First-principles data

Within DFT-PBEsol, WTi2VO8 (Cmmm, #65) (remark: not the ground state) is found to have a density of states within about 0.4 eV of the Fermi level of 0.493 states/eV per atom, a spin polarisation near the Fermi level of 40.71 % and a largest spin moment on one atom of 1.472 μB.
Within DFT-PBEsol, CrIr2Zn (P4/mmm, #123) is found to have a bulk modulus of 268 GPa.
ordered In0.5Al0.5Cl3 (C2, #5) was studied in HSE06+D3, where its mean spacing of the layers equals 6.062 Å.
Neutral antisite Cs on the Rb sublattice in ordered Cs0.5Rb0.5TlI2 (P2/m, #10) (32-atom host supercell, chemical potentials taken from the elemental phases) was studied in DFT-PBEsol, where its defect formation energy equals -0.11 eV.
Within DFT-PBEsol, Ni substituting for Ir in BaIr2RhGa4 (R-3m) (1 in 8) is found to have a density of states within about 0.4 eV of the Fermi level of 0.427 states/eV per atom.
The (010) surface of Ti6Ir5 (Cmmm) (12.7 Å film) was studied in DFT (r2SCAN), where its surface energy equals 1.99 J/m2.
S incorporated on the F sublattice in SrY2F8 (P4/mmm, #123) (1-in-24 replacement) was studied in B3PW91, where its calculated widest gap near the Fermi level equals 3.726 eV, its calculated gap between filled and empty levels equals 2.811 eV, its net spin moment of the cell equals 1 μB and its largest spin moment on one atom equals 0.537 μB.
A film, in (100) orientation, of In8Al (≈10 Å thick, In → Pb substitution at the outermost In sites) was studied in DFT (r2SCAN), where its work function equals 3.80 eV.
A (110) slab of ZrRuRhGa (F-43m, #216) (4.4 Å slab) was studied in rev-vdW-DF2, where its work function equals 4.41 eV.
A (100) slab of Ga2AlNP2 (I-4m2, #119) (3.6 Å slab) was studied in hybrid DFT (HSE06), where its calculated band gap equals 2.08 eV.
Within DFT-PBEsol, Fe4P2O11 (P-1, #2) (remark: not the ground state) is found to have a volume of 10.5 Å³/atom.
Within TASK, SrZrO3 (Pmc21) is found to have a calculated band gap of 4.59 eV.
Within MS-B86bl, MnAgAl2 (P4/mmm, #123) is found to have a net moment of 0.63 μB/atom.
Within PET-OMat-S (machine-learned potential), the (110) surface of TiTa2NbC4 (P4/mmm) (6.6 Å film) is found to have a surface energy of 1.32 J/m2.
Within DFT (r2SCAN), MgHgTeSe (Pm) is found to have a transverse speed of sound in a polycrystal of 1.583 km/s and an elastic Debye temperature of 168.4 K.
Within DFT-PBEsol, a (100) slab of Nb6MoCr (I4/mmm, #139) (9.0 Å slab) is found to have a calculated band gap of 0.00 eV.
Within DFT (r2SCAN), Hf incorporated on the Mo sublattice in A15 Mo3Ge (1-in-24 replacement) is found to have a lattice constant a of 4.950 Å, a mean distance from the doped site to its 14 nearest neighbours of 2.896 Å and a change in volume per atom of 0.930 %.
Au substituting for Rh in Mg4RhCu3 (P4/mmm) (1 in 4) was studied in AM05 (remark: doubtful: it includes the strain energy of another functional's geometry), where its substitution energy equals -0.35 eV.
Pd incorporated on the Bi sublattice (5-fold site) in HP-bismuth trioxide (P31c, #159) (12.5% Pd doping) was studied in r²SCAN+D3(BJ)-ATM, where its net spin moment of the cell equals 1 μB and its largest spin moment on one atom equals 0.507 μB.
Within DFT (r2SCAN), a (11-20) slab of AuCuGa2O4 (P-6m2, #187) (6.0 Å slab) is found to have an electron affinity of 4.19 eV.
Within r²SCAN+SOC, Sc3RuGa2Al2Zn (Amm2, #38) is found to have a density of states within about 0.4 eV of the Fermi level of 0.627 states/eV per atom and an energy of mixing from Sc3RuGa2Al3 and Sc3RuGa2Zn3 in the P-62m structure of 0.592 meV/atom.
Ni2B (dinickel boride) (Fm-3m, #225) was studied in r²SCAN+rVV10, where its density of states within about 0.2 eV of the Fermi level equals 0.390 states/eV per atom and its mean Fermi velocity equals 5.411 10⁵ m/s.
Hf2Co6B (Fm-3m, #225) was studied in PET-OMat-S (machine-learned potential), where its longitudinal speed of sound in a polycrystal equals 5.426 km/s, its transverse speed of sound in a polycrystal equals 2.976 km/s and its elastic Debye temperature equals 433.9 K.
Within hybrid DFT (HSE06), a film, in (0001) orientation, of Co (cobalt metal) (≈10 Å thick, Co → Rh substitution at the outermost Co sites) is found to have a calculated band gap of 0.00 eV.
A film, in (110) orientation, of Mg2Sc2MnS6 (approximately 10 Å thick, indexed in the ordered unit cell, with Se on the outermost S sites) was studied in hybrid DFT (HSE06), where its electron affinity equals 3.72 eV.
A 2D form of AgCoCl3 (Cmc21, #36) (2 layers thick) was studied in EV93 (remark: not the ground state), where its largest spin moment on one atom equals 2.521 μB.
Within DFT (r2SCAN), neutral antisite Zn on the Bi sublattice in Sr2ZnAsBi (P21/m, #11) (30 atoms/cell) is found to have a mean outward shift of the defect site's first shell of neighbours of -0.079 Å and a largest shift of a host atom of 0.484 Å.
Within hybrid DFT (HSE06), a (110) slab of Zr2RuZn (P4/mmm, #123) (6.9 Å slab) is found to have a density of states within about 0.2 eV of the Fermi level of 0.537 states/eV per atom.
Within DFT (r2SCAN), a neutral missing Ga atom (site 1 of 2) in In2GaP3 (Cm, #8) (36 atoms/cell) is found to have a calculated widest gap near the Fermi level of 1.218 eV and a calculated gap between filled and empty levels of 0.000 eV.
Ta4GeS7 (R3m, #160) (intermediate pair) was studied in r²SCAN+rVV10, where its density of states within about 0.4 eV of the Fermi level equals 0.527 states/eV per atom and its interaction energy of the pair (negative for attraction) equals -0.006 eV.
Within SOGGA11, Ni2Mo3O8 (P63mc, #186) is found to have a calculated gap between filled and empty levels of 0.099 eV.
Within PET-OMat-S (machine-learned potential), ordered YSc2PAs1.5Sb0.5 (Cm, #8) is found to have a shear modulus (Hill average) of 46.36 GPa, a Young's modulus (Hill average) of 116.0 GPa, a highest zone-centre vibration of the computed cell of 291.2 cm⁻¹, an energy of mixing from Sc6P2As3Sb and Y6P2As3Sb in the C2/m structure of 25.03 meV/atom, a Poisson's ratio (Hill average) of 0.251 and a longitudinal speed of sound in a polycrystal of 5.411 km/s.